Simulation summary

ReFeCoGe (F4̄3m) | TM | density of states within about 0.2 eV of the Fermi level 0.575 states/eV per atom | mean Fermi velocity 2.994 10⁵ m/s | spin polarisation near the Fermi level 46.63 % | largest spin moment on one atom 1.604 μB
Ti₂MoNi (P4/mmm), with the lattice vectors of Ti₂MoPd | HSE06 | density of states within about 0.2 eV of the Fermi level 0.604 states/eV per atom | mean Fermi velocity 4.264 10⁵ m/s | shear modulus (Hill average) 18.73 GPa | Young's modulus (Hill average) 53.57 GPa | elastic constant C13 64.68 GPa | elastic constant C33 228.0 GPa
CsCl-type RhIn (Pm-3m), +1% biaxial strain in the (110) plane, other dimensions held | PBEsol | density of states within about 0.2 eV of the Fermi level 0.618 states/eV per atom | mean Fermi velocity 3.761 10⁵ m/s | energy relative to the unstrained cell 3.566 meV/atom | mean in-plane stress, positive in tension 3.623 GPa
WPt₅ (P4/mmm), external pressure of 10 GPa | vdW-DF3-opt1 | density of states within about 0.2 eV of the Fermi level 1.154 states/eV per atom
Hf₂PdN (Cmcm), uniaxially strained by +3% along [100], zero transverse strain | r2SCAN | density of states within about 0.2 eV of the Fermi level 0.586 states/eV per atom | energy relative to the unstrained cell 12.08 meV/atom | uniaxial stress, positive in tension 8.634 GPa
Ba₂Sr₂LiZn (Amm2), with the lattice vectors of Ba₂Ca₂LiZn | vdW-DF2 | density of states within about 0.2 eV of the Fermi level 1.068 states/eV per atom
Pd₄NiCuSn₂ (Pmmm) | optB88-vdW | density of states within about 0.2 eV of the Fermi level 0.409 states/eV per atom
Mg₄Pd₃Cd (R3̄m) | PBEsol+SOC | density of states within about 0.2 eV of the Fermi level 0.360 states/eV per atom
ordered LuTe₀.₅S₀.₅ (R3̄m) | PBEsol+SOC | density of states within about 0.2 eV of the Fermi level 0.351 states/eV per atom
PtP (R3̄m), -4.5% (0001) biaxial strain | r2SCAN | density of states within about 0.2 eV of the Fermi level 0.424 states/eV per atom | mean Fermi velocity 7.307 10⁵ m/s | mean in-plane stress, positive in tension -0.974 GPa
YNi₂O₆ (P3̄1m) | WC | density of states within about 0.2 eV of the Fermi level 0.773 states/eV per atom | spin polarisation near the Fermi level -31.29 % | largest spin moment on one atom 0.102 μB
Sc₃AuGa₃Ge₂ (P6̄2m) | r2SCAN | density of states within about 0.2 eV of the Fermi level 0.509 states/eV per atom
In4AsSb3 (R3m), on the lattice of In4PSb3 | r2SCAN | density of states within about 0.2 eV of the Fermi level 0.031 states/eV per atom
Ru₇Rh₂Ni (P3m1), -1.5% (0001) biaxial strain | r2SCAN | density of states within about 0.2 eV of the Fermi level 0.932 states/eV per atom | energy relative to the unstrained cell 12.47 meV/atom | mean in-plane stress, positive in tension -10.42 GPa
Ca2PdIr3Ge2P2 (C2) | PBEsol | density of states within about 0.2 eV of the Fermi level 0.471 states/eV per atom
TiW2Al6 (C222), at 12 GPa | SOGGA | density of states within about 0.2 eV of the Fermi level 0.761 states/eV per atom